Relaxed structures from a DFT study of these cases:
- a Si dangling bond (backed by two C and one N) with Al in place of the Si near the interface of nitrided SiO2 on 4H-SiC(11-20)
- a Si dangling bond (backed by two C and one N) near the interface of nitrided SiO2 on 4H-SiC(11-20)

They can include metastable forms and reference structures, such as a clean host or a free molecule. Learned potentials proposed many of the starting structures, and made any amorphous part.

A periodic cell (AlC68H3N12O60Si106), relaxed in r2SCAN:
250
Lattice="10.6618 0 0 0 10.0772 0 0.2082 1.0451 27.3764" pbc="T T T"
C 2.825 2.074 0.496
Si 2.668 0.16 0.584
Si 8.027 0.411 0.726
Si 9.944 5.423 0.684
Si 6.201 7.821 0.708
C 6.314 9.696 0.693
Al 1.086 2.935 0.763
Si 6.296 2.866 0.768
N 0.87 4.745 0.813
Si 4.596 5.286 0.762
Si 0.931 7.858 0.764
N 1.02 9.621 0.844
N 7.875 2.163 0.907
N 6.223 4.616 0.894
N 4.626 7.04 0.898
N 9.993 7.174 0.888
C 8.936 4.682 2.126
C 3.632 9.659 2.125
Si 0.078 0.244 2.169
Si 5.387 0.269 2.193
C 10.666 2.11 2.155
C 5.368 2.154 2.23
Si 3.607 2.742 2.179
Si 8.916 2.788 2.185
C 3.577 4.645 2.198
Si 1.814 5.309 2.183
Si 7.167 5.295 2.198
C 1.877 7.18 2.217
C 7.204 7.181 2.152
Si 3.651 7.759 2.204
Si 8.975 7.816 2.18
C 8.963 9.709 2.156
Si 2.725 0.222 3.701
Si 8.073 0.26 3.732
C 2.699 2.124 3.705
Si 0.916 2.759 3.715
C 0.937 4.655 3.733
Si 9.823 5.295 3.722
C 9.833 7.195 3.745
Si 6.299 7.806 3.73
C 0.944 9.694 3.738
C 6.291 9.699 3.725
C 8.059 2.163 3.754
Si 6.274 2.776 3.76
C 6.283 4.669 3.755
Si 4.492 5.278 3.751
C 4.518 7.178 3.761
Si 0.96 7.806 3.752
Si 0.065 0.249 5.278
Si 5.397 0.247 5.267
C 0.054 2.143 5.273
C 5.38 2.142 5.282
Si 3.6 2.757 5.263
Si 8.94 2.771 5.286
C 3.604 4.647 5.281
C 8.941 4.661 5.27
Si 1.827 5.28 5.275
Si 7.165 5.292 5.285
C 1.843 7.177 5.284
C 7.177 7.186 5.272
Si 3.621 7.803 5.285
Si 8.952 7.81 5.281
C 3.617 9.692 5.259
C 8.949 9.699 5.274
C 2.719 2.14 6.812
C 8.05 2.146 6.826
Si 0.943 2.765 6.813
Si 6.272 2.768 6.818
C 0.944 4.653 6.817
C 6.276 4.657 6.822
Si 4.498 5.283 6.818
Si 9.832 5.288 6.812
C 4.506 7.18 6.823
C 9.838 7.183 6.817
Si 0.953 7.804 6.817
Si 6.283 7.807 6.809
C 0.95 9.693 6.822
C 6.28 9.695 6.808
Si 2.725 10.323 6.808
Si 8.058 10.328 6.814
C 1.843 7.18 8.349
C 7.174 7.182 8.343
Si 5.391 10.327 8.344
C 5.384 2.144 8.35
C 10.717 2.14 8.355
Si 3.607 2.766 8.357
Si 8.94 2.766 8.364
C 3.609 4.655 8.355
C 8.942 4.654 8.354
Si 1.833 5.285 8.353
Si 7.167 5.289 8.355
Si 3.618 7.806 8.359
Si 8.95 7.805 8.351
C 3.614 9.696 8.353
C 8.948 9.694 8.354
Si 10.724 10.324 8.366
C 2.716 2.142 9.906
C 8.047 2.142 9.906
Si 0.936 2.76 9.898
Si 6.27 2.77 9.886
C 0.942 4.649 9.891
C 6.277 4.658 9.892
Si 4.502 5.287 9.89
Si 9.828 5.281 9.894
C 4.514 7.184 9.898
C 9.844 7.177 9.884
Si 0.96 7.801 9.886
Si 6.291 7.807 9.88
C 0.952 9.691 9.917
C 6.283 9.695 9.875
Si 2.728 10.323 9.903
Si 8.061 10.325 9.895
C 10.709 2.135 11.437
C 5.387 2.154 11.418
Si 3.598 2.771 11.45
C 8.929 4.647 11.441
C 3.624 4.663 11.429
Si 1.838 5.273 11.423
Si 7.156 5.292 11.431
C 1.854 7.181 11.41
C 7.183 7.189 11.41
Si 3.635 7.805 11.443
Si 8.97 7.805 11.42
C 8.946 9.697 11.437
Si 5.404 10.329 11.408
Si 8.925 2.752 11.458
C 3.617 9.702 11.45
Si 10.723 10.315 11.47
C 6.299 9.698 12.948
C 2.672 2.15 13.034
C 8.025 2.132 13.037
Si 0.896 2.727 13.006
Si 6.256 2.777 12.975
C 0.936 4.631 12.971
C 6.271 4.667 13.01
Si 4.487 5.295 12.991
Si 9.849 5.289 12.954
C 4.559 7.178 13.01
C 9.894 7.176 12.952
Si 1.001 7.794 12.967
Si 6.325 7.803 12.97
Si 2.712 10.342 13
Si 8.076 10.304 13.006
C 0.957 9.682 13.072
N 2.019 7.111 14.234
N 10.581 2.009 14.321
N 5.23 2.147 14.253
N 3.498 4.631 14.307
N 7.329 7.144 14.27
N 9.016 9.585 14.344
Si 1.887 5.376 14.405
Si 8.942 7.822 14.432
Si 5.354 10.461 14.367
Si 8.997 2.77 14.534
Si 3.649 2.879 14.464
C 9.004 4.674 14.543
Si 7.246 5.384 14.459
Si 3.595 7.826 14.474
C 3.657 9.692 14.478
Si 10.606 10.333 14.558
H 3.146 10.048 15.383
O 6.356 10.119 15.579
O 0.925 5.159 15.725
O 9.65 7.116 15.743
H 8.417 2.275 15.802
O 6.464 4.931 15.801
Si 9.986 5.505 15.913
O 4.185 7.322 15.903
O 3.15 2.525 15.993
O 0.452 9.895 16.074
O 4.16 4.684 17.126
Si 5.744 5.05 17.224
Si 6.402 10.015 17.16
Si 3.341 3.321 17.411
O 9.551 5.064 17.41
Si 4.644 7.596 17.426
O 5.141 9.12 17.621
O 7.779 9.329 17.585
Si 0.54 9.968 17.707
O 6.423 1.41 17.775
O 5.848 6.566 17.761
O 0.397 1.441 18.114
O 1.907 3.576 18.081
O 6.415 3.999 18.244
O 1.964 9.433 18.263
O 4.229 2.502 18.505
O 3.434 7.334 18.464
O 10.088 9.141 18.563
Si 5.838 2.565 18.711
Si 0.948 2.655 19.006
Si 9.884 5.018 18.99
Si 8.535 9.277 19.005
O 0.451 6.03 19.329
Si 2.753 8.509 19.34
O 10.324 3.529 19.44
O 7.904 8.017 19.795
O 8.629 5.486 19.912
O 8.272 10.584 19.938
O 3.95 9.32 20.06
O 6.316 2.331 20.221
O 1.816 2.142 20.267
O 1.797 7.908 20.503
Si 0.677 6.781 20.751
Si 8.447 6.861 20.771
Si 7.217 1.204 20.959
O 9.915 7.394 21.238
Si 4.567 9.78 21.475
O 6.152 10.152 21.457
Si 2.352 1.83 21.744
O 3.747 1.038 21.846
O 1.062 5.715 21.917
O 7.476 6.63 22.033
O 8.076 1.959 22.112
O 1.176 0.98 22.476
O 4.312 8.58 22.529
O 2.643 3.171 22.612
O 9.719 4.104 22.65
O 7.03 4.217 22.924
Si 8.352 3.273 23.029
Si 0.208 5.151 23.178
Si 6.852 5.791 23.285
O 5.314 6.299 23.541
Si 4.945 7.873 23.834
O 10.191 6.353 23.988
O 6.392 8.534 24.058
Si 1.037 10.848 24.073
Si 2.348 3.391 24.187
O 1.234 4.548 24.273
O 10.151 10.714 24.447
O 1.934 9.595 24.511
O 8.604 2.785 24.561
O 7.693 5.979 24.665
O 1.656 2.072 24.827
O 8.89 8.256 25.037
O 7.572 10.523 25.019
O 3.66 3.727 25.051
Si 9.098 6.657 25.117
O 4.004 8.193 25.125
Si 8.906 1.332 25.192
Si 7.436 8.933 25.196
Si 2.859 9.157 25.763
Si 4.113 3.969 26.584
O 9.524 6.123 26.586
O 6.916 8.396 26.622
O 3.42 10.464 26.606
O 9.189 1.342 26.777
O 5.678 3.489 26.785
O 4.143 5.6 26.826
O 1.875 8.376 26.782
H 5.98 11.092 27.182

A periodic cell (AlC68H3N12O60Si106, charge +1, net moment 1 μB), relaxed in HSE06:
250
Lattice="10.6618 0 0 0 10.0772 0 0.2082 1.0451 27.3764" pbc="T T T"
Al 2.039 3.752 0.193
C 2.907 2.029 0.445
Si 2.633 0.14 0.582
Si 8.028 0.405 0.74
Si 9.904 5.438 0.698
Si 6.195 7.815 0.714
C 6.306 9.692 0.703
Si 6.326 2.859 0.791
Si 4.572 5.277 0.803
Si 0.915 7.85 0.783
N 7.885 2.161 0.928
N 6.178 4.609 0.883
N 0.86 4.844 0.861
N 4.609 7.014 0.906
N 9.974 7.18 0.909
N 1.001 9.613 0.855
C 8.916 4.69 2.132
C 3.618 9.663 2.124
Si 0.072 0.22 2.188
Si 5.38 0.257 2.201
C 5.371 2.149 2.225
Si 3.609 2.697 2.191
Si 8.9 2.804 2.199
C 3.513 4.622 2.186
Si 7.141 5.302 2.205
C 7.186 7.179 2.16
Si 3.637 7.765 2.22
Si 8.96 7.818 2.201
C 8.952 9.705 2.172
C 10.6 2.074 2.323
Si 1.762 5.355 2.288
C 1.864 7.202 2.254
Si 2.713 0.213 3.715
Si 8.063 0.259 3.746
C 2.695 2.115 3.703
Si 0.923 2.77 3.749
C 6.258 4.664 3.747
Si 9.793 5.302 3.748
Si 6.285 7.804 3.742
C 6.278 9.696 3.73
C 8.051 2.164 3.767
Si 6.267 2.771 3.77
C 0.907 4.662 3.774
Si 4.469 5.275 3.767
C 4.502 7.172 3.763
C 9.818 7.198 3.758
Si 0.942 7.817 3.785
C 0.933 9.695 3.756
Si 5.386 0.243 5.277
Si 0.052 0.253 5.296
C 0.047 2.147 5.294
C 5.371 2.139 5.281
Si 3.593 2.752 5.274
Si 8.932 2.771 5.304
C 3.584 4.643 5.282
C 8.918 4.66 5.279
Si 1.81 5.287 5.311
Si 7.145 5.292 5.295
C 1.831 7.178 5.299
C 7.163 7.184 5.274
Si 3.608 7.801 5.299
Si 8.938 7.812 5.298
C 3.607 9.69 5.262
C 8.937 9.7 5.282
C 2.709 2.138 6.812
C 8.039 2.144 6.83
Si 0.934 2.765 6.834
Si 6.262 2.766 6.825
C 0.928 4.653 6.831
C 6.26 4.655 6.82
Si 4.486 5.282 6.828
Si 9.816 5.29 6.826
C 4.496 7.177 6.824
C 9.827 7.182 6.821
Si 0.94 7.806 6.834
Si 6.271 7.806 6.817
C 0.939 9.693 6.828
C 6.27 9.694 6.809
Si 2.714 10.321 6.818
Si 8.047 10.328 6.826
C 5.373 2.142 8.347
C 7.164 7.18 8.34
C 10.706 2.138 8.361
Si 3.598 2.763 8.363
Si 8.929 2.764 8.373
C 3.597 4.652 8.354
C 8.929 4.652 8.356
Si 1.822 5.285 8.366
Si 7.156 5.288 8.36
C 1.834 7.178 8.352
Si 3.608 7.804 8.366
Si 8.939 7.804 8.359
C 3.604 9.693 8.352
C 8.938 9.693 8.356
Si 5.381 10.325 8.35
Si 10.713 10.323 8.376
C 2.706 2.139 9.903
C 8.036 2.14 9.904
Si 0.927 2.758 9.904
Si 6.261 2.767 9.886
C 0.932 4.647 9.892
C 6.266 4.656 9.888
Si 4.493 5.286 9.892
Si 9.818 5.28 9.899
C 4.506 7.182 9.894
C 9.836 7.175 9.881
Si 0.951 7.8 9.89
Si 6.282 7.806 9.88
C 0.943 9.689 9.916
C 6.274 9.693 9.872
Si 2.718 10.32 9.905
Si 8.051 10.324 9.898
C 10.699 2.132 11.432
C 5.377 2.151 11.41
C 8.919 4.644 11.438
C 3.615 4.66 11.422
Si 1.83 5.271 11.423
Si 7.147 5.29 11.43
C 1.849 7.177 11.402
C 7.176 7.186 11.401
Si 3.629 7.802 11.442
Si 8.962 7.803 11.418
C 3.61 9.699 11.443
C 8.938 9.695 11.431
Si 5.396 10.328 11.407
Si 8.916 2.749 11.458
Si 3.588 2.768 11.45
Si 10.715 10.312 11.471
Si 9.842 5.287 12.949
C 9.89 7.173 12.94
C 6.294 9.696 12.941
C 2.663 2.148 13.026
C 8.017 2.13 13.028
Si 0.887 2.722 13
Si 6.248 2.774 12.966
C 0.927 4.626 12.962
C 6.263 4.664 13.002
Si 4.479 5.293 12.984
C 4.554 7.175 13
Si 0.996 7.792 12.958
Si 6.32 7.8 12.961
Si 2.705 10.341 12.992
Si 8.071 10.302 13.001
C 0.951 9.68 13.063
N 5.219 2.144 14.233
N 2.017 7.107 14.214
N 7.328 7.14 14.25
N 10.571 2.003 14.306
N 3.488 4.628 14.291
N 9.013 9.58 14.33
Si 1.881 5.376 14.391
Si 7.244 5.385 14.45
Si 8.937 7.819 14.416
Si 5.346 10.461 14.359
Si 8.992 2.769 14.523
Si 3.643 2.878 14.455
C 9 4.672 14.536
Si 3.588 7.826 14.463
C 3.65 9.691 14.464
Si 10.599 10.329 14.549
H 3.14 10.047 15.368
O 6.341 10.13 15.577
O 0.92 5.165 15.707
O 9.643 7.116 15.724
H 8.415 2.274 15.79
O 6.464 4.943 15.792
Si 9.985 5.512 15.904
O 4.17 7.328 15.893
O 3.16 2.528 15.986
O 0.453 9.891 16.06
O 4.163 4.684 17.112
Si 5.742 5.057 17.213
Si 6.383 10.019 17.158
Si 3.349 3.324 17.403
O 9.572 5.091 17.411
Si 4.63 7.599 17.414
O 5.122 9.124 17.607
O 7.751 9.327 17.598
O 5.834 6.572 17.749
Si 0.538 9.968 17.692
O 6.415 1.411 17.776
O 0.401 1.443 18.081
O 1.916 3.57 18.075
O 6.417 4.008 18.23
O 1.948 9.427 18.276
O 4.236 2.516 18.503
O 3.425 7.335 18.455
O 10.075 9.159 18.543
Si 5.843 2.577 18.703
Si 0.945 2.649 18.979
Si 9.897 5.018 18.988
Si 8.531 9.289 19
Si 2.749 8.5 19.338
O 10.322 3.52 19.417
O 0.472 6.003 19.366
O 7.936 8.025 19.806
O 8.646 5.488 19.913
O 8.269 10.589 19.941
O 3.952 9.301 20.063
O 1.792 2.116 20.248
O 6.327 2.349 20.213
O 1.807 7.896 20.512
Si 0.697 6.765 20.775
Si 8.469 6.862 20.767
Si 7.222 1.223 20.952
O 9.933 7.365 21.269
Si 4.573 9.78 21.465
O 6.148 10.181 21.461
Si 2.337 1.804 21.71
O 3.73 1.021 21.841
O 1.098 5.722 21.962
O 7.486 6.642 22.026
O 8.093 1.978 22.104
O 1.172 0.963 22.47
O 4.327 8.588 22.536
O 2.636 3.159 22.566
O 9.779 4.088 22.729
O 7.07 4.231 22.922
Si 8.38 3.274 23.037
Si 0.269 5.146 23.225
Si 6.875 5.801 23.271
O 5.334 6.299 23.555
Si 4.946 7.872 23.831
Si 2.4 3.35 24.14
O 10.258 6.33 24.065
O 6.383 8.535 24.088
Si 1.037 10.838 24.062
O 1.353 4.563 24.309
O 1.905 9.573 24.526
O 10.161 10.735 24.469
O 8.581 2.774 24.572
O 7.716 5.986 24.655
O 1.703 2.053 24.795
O 3.761 3.621 24.992
O 7.579 10.511 25.042
Si 9.111 6.655 25.126
O 3.982 8.166 25.125
O 8.895 8.25 25.051
Si 8.904 1.333 25.205
Si 7.441 8.925 25.208
Si 2.841 9.141 25.761
Si 4.259 3.754 26.51
O 9.513 6.128 26.606
O 6.915 8.389 26.636
O 3.398 10.447 26.611
O 5.827 3.501 26.726
O 9.175 1.341 26.792
O 1.879 8.362 26.81
O 3.934 5.437 26.906
H 5.983 11.076 27.183

A periodic cell (AlC68H3N12O60Si106), relaxed in HSE06:
250
Lattice="10.6618 0 0 0 10.0772 0 0.2082 1.0451 27.3764" pbc="T T T"
C 2.825 2.07 0.519
Si 2.667 0.155 0.602
Si 8.025 0.411 0.741
Si 9.946 5.421 0.696
Si 6.204 7.816 0.725
C 6.315 9.692 0.711
Al 1.091 2.933 0.791
Si 6.291 2.86 0.79
N 0.869 4.74 0.829
Si 4.599 5.279 0.785
Si 0.936 7.855 0.779
N 7.868 2.158 0.928
N 6.221 4.608 0.914
N 4.634 7.031 0.919
N 10 7.169 0.907
N 1.023 9.616 0.863
C 8.936 4.677 2.136
C 3.635 9.652 2.138
Si 0.08 0.238 2.184
Si 5.388 0.263 2.208
C 5.365 2.147 2.248
C 10.663 2.104 2.17
Si 3.606 2.735 2.193
Si 8.913 2.783 2.199
C 3.576 4.638 2.214
Si 1.813 5.304 2.197
Si 7.168 5.289 2.213
C 1.882 7.174 2.229
C 7.209 7.174 2.165
Si 3.657 7.752 2.217
Si 8.98 7.81 2.193
C 8.966 9.703 2.166
Si 2.726 0.216 3.71
Si 8.074 0.255 3.74
C 2.696 2.117 3.715
Si 0.915 2.752 3.726
C 0.937 4.649 3.743
Si 9.824 5.289 3.729
Si 6.302 7.799 3.738
C 0.945 9.688 3.748
C 6.293 9.692 3.735
C 8.058 2.157 3.765
Si 6.275 2.77 3.77
C 6.284 4.663 3.765
Si 4.493 5.272 3.761
C 4.523 7.171 3.771
C 9.837 7.189 3.755
Si 0.963 7.8 3.76
Si 0.065 0.243 5.284
Si 5.397 0.241 5.272
C 0.052 2.137 5.281
C 5.379 2.136 5.288
Si 3.6 2.751 5.269
Si 8.94 2.766 5.293
C 3.604 4.64 5.287
C 8.942 4.655 5.275
Si 1.829 5.274 5.28
Si 7.167 5.287 5.292
C 1.847 7.171 5.288
C 7.181 7.18 5.277
Si 3.624 7.797 5.291
Si 8.955 7.804 5.287
C 3.619 9.687 5.264
C 8.95 9.693 5.279
C 2.718 2.135 6.814
C 8.049 2.14 6.828
Si 0.943 2.76 6.816
Si 6.272 2.763 6.82
C 0.945 4.648 6.818
C 6.277 4.652 6.824
Si 4.5 5.278 6.82
Si 9.834 5.284 6.813
C 4.51 7.174 6.825
C 9.842 7.177 6.819
Si 0.956 7.798 6.818
Si 6.285 7.802 6.81
C 0.952 9.688 6.825
C 6.282 9.69 6.81
Si 2.726 10.318 6.81
Si 8.059 10.323 6.816
C 5.383 2.139 8.348
C 1.847 7.175 8.346
C 7.178 7.177 8.34
Si 8.953 7.8 8.348
Si 5.392 10.323 8.343
C 10.716 2.135 8.353
Si 3.608 2.76 8.356
Si 8.94 2.76 8.362
C 3.61 4.65 8.353
C 8.943 4.649 8.351
Si 1.835 5.28 8.351
Si 7.169 5.284 8.353
Si 3.621 7.8 8.357
C 3.615 9.69 8.351
C 8.95 9.689 8.352
Si 0.063 10.319 8.365
C 2.716 2.137 9.902
C 8.047 2.138 9.9
Si 0.937 2.755 9.892
Si 6.271 2.765 9.88
C 0.944 4.645 9.885
C 6.278 4.654 9.887
Si 4.505 5.283 9.884
Si 9.83 5.277 9.889
C 4.518 7.18 9.893
C 9.848 7.172 9.877
Si 0.963 7.796 9.879
Si 6.294 7.803 9.873
C 0.954 9.686 9.913
C 6.285 9.691 9.87
Si 2.729 10.318 9.897
Si 8.062 10.321 9.889
C 5.386 2.15 11.408
C 10.708 2.13 11.426
Si 8.925 2.748 11.449
Si 3.598 2.766 11.443
C 8.93 4.642 11.432
C 3.625 4.659 11.419
Si 1.84 5.269 11.413
Si 7.157 5.288 11.423
C 1.859 7.176 11.398
C 7.187 7.184 11.399
Si 3.639 7.8 11.435
Si 8.973 7.801 11.409
C 3.619 9.698 11.441
C 8.948 9.693 11.428
Si 5.406 10.326 11.4
Si 10.725 10.31 11.464
Si 9.851 5.286 12.94
C 9.9 7.172 12.935
C 6.303 9.695 12.937
C 2.671 2.146 13.022
C 8.025 2.129 13.024
Si 0.895 2.721 12.991
Si 6.256 2.773 12.961
C 0.936 4.626 12.956
C 6.273 4.663 12.999
Si 4.487 5.292 12.977
C 4.564 7.174 12.999
Si 1.006 7.791 12.95
Si 6.33 7.799 12.954
Si 2.714 10.339 12.986
Si 8.081 10.301 12.994
C 0.959 9.679 13.062
N 5.227 2.144 14.233
N 2.025 7.107 14.211
N 7.337 7.14 14.247
N 10.579 2.005 14.301
N 3.496 4.628 14.287
N 9.021 9.58 14.327
Si 3.649 2.878 14.448
Si 1.889 5.375 14.383
Si 7.252 5.385 14.443
Si 8.947 7.818 14.408
Si 5.354 10.46 14.352
Si 9 2.769 14.514
C 9.007 4.673 14.528
Si 3.596 7.825 14.458
C 3.658 9.69 14.46
Si 10.606 10.332 14.547
H 3.149 10.046 15.364
O 6.345 10.125 15.572
O 0.926 5.164 15.7
O 9.652 7.116 15.718
H 8.425 2.276 15.784
O 6.47 4.947 15.787
Si 9.991 5.511 15.893
O 4.171 7.331 15.893
O 3.159 2.532 15.98
O 0.447 9.912 16.069
O 4.163 4.688 17.104
Si 5.743 5.06 17.205
Si 6.385 10.021 17.153
Si 3.346 3.328 17.395
O 9.566 5.085 17.395
Si 4.631 7.602 17.413
O 5.125 9.126 17.606
O 7.754 9.335 17.595
O 5.835 6.574 17.744
Si 0.537 9.977 17.703
O 6.412 1.417 17.763
O 0.421 1.446 18.119
O 1.916 3.579 18.073
O 6.414 4.008 18.222
O 1.946 9.418 18.266
O 4.232 2.517 18.49
O 3.43 7.337 18.456
O 10.069 9.169 18.548
Si 5.838 2.579 18.695
Si 0.955 2.67 19.003
Si 9.889 5.031 18.974
Si 8.523 9.295 19.005
O 0.457 6.028 19.334
Si 2.746 8.502 19.339
O 10.322 3.538 19.412
O 7.912 8.033 19.801
O 8.633 5.503 19.89
O 8.261 10.598 19.938
O 3.941 9.311 20.06
O 6.317 2.351 20.203
O 1.803 2.181 20.285
O 1.799 7.896 20.505
Si 0.677 6.775 20.756
Si 8.45 6.867 20.763
Si 7.207 1.226 20.951
O 9.917 7.39 21.236
O 6.137 10.179 21.444
Si 4.559 9.79 21.467
O 3.731 1.042 21.829
Si 2.346 1.847 21.751
O 1.053 5.714 21.926
O 7.48 6.628 22.021
O 8.06 1.982 22.105
O 1.175 0.999 22.489
O 4.32 8.601 22.532
O 2.661 3.173 22.63
O 9.707 4.116 22.672
O 7.023 4.232 22.935
Si 8.338 3.284 23.036
Si 0.203 5.157 23.19
Si 6.854 5.808 23.282
O 5.319 6.32 23.538
Si 4.943 7.891 23.837
O 10.201 6.36 24.008
O 6.389 8.544 24.076
Si 1.032 10.864 24.084
Si 2.351 3.398 24.199
O 1.235 4.549 24.272
O 1.919 9.609 24.528
O 10.147 10.735 24.458
O 8.582 2.783 24.562
O 7.701 5.996 24.658
O 1.656 2.083 24.835
O 7.571 10.522 25.037
O 3.652 3.734 25.076
Si 9.101 6.665 25.128
O 3.992 8.209 25.119
O 8.887 8.262 25.053
Si 8.897 1.339 25.203
Si 7.434 8.935 25.213
Si 2.849 9.166 25.771
Si 4.111 3.969 26.608
O 9.524 6.132 26.597
O 6.915 8.402 26.637
O 3.411 10.465 26.621
O 9.178 1.357 26.787
O 5.673 3.486 26.808
O 1.874 8.382 26.794
O 4.145 5.595 26.851
H 5.983 11.085 27.199
